Calculated properties

Formula; Symmetry; System; Theory; True shear stress at a shear strain of 15.8% [GPa]; True shear stress at a shear strain of 17.5% [GPa]
AlN; P6_3mc; wurtzite-type, sheared along [11-2-3] on (11-22) with the remaining stresses relaxed to zero; r²SCAN; 13.4; 10.4